Calculated properties

Within RPBE on r²SCAN geometries, Fe impurity in scandium trialuminide (space group Pm$\bar{3}$m) (rich limits set by the pure elements or spontaneous vacancies, ignoring other compounds) (remark: the same calculation in r2SCAN missed its lab check) is found to have an equilibrium activation energy Q for diffusion via Al vacancies in the Al-rich limit, measured from its lowest-energy site of 2.80 eV and a Sc-rich equilibrium activation enthalpy of diffusion via V_Al, with its most stable site as the zero of energy of 2.21 eV. Within PBEsol on r²SCAN geometries, dissolved Ru in TiAl3 (space group I4/mmm) (rich limits set by the pure elements or spontaneous vacancies, ignoring other compounds) (remark: the same calculation in r2SCAN missed its lab check; this route is in doubt) is found to have a Ti-rich equilibrium activation enthalpy of diffusion via V_Al, with its most stable site as the zero of energy of 2.71 eV and an equilibrium activation energy Q for diffusion via Al vacancies in the Al-rich limit, measured from its lowest-energy site of 5.12 eV.